First-principles data

Compound & Symmetry & System & Functional & Remark & E$_{surf}$ [J/m2] \\
\hline
(110)-oriented IrRuO$_4$ surface & I4$_1$md & 8.9 Å film & DFT (LDA) & doubtful: it includes the strain energy of another functional's geometry & 2.55 \\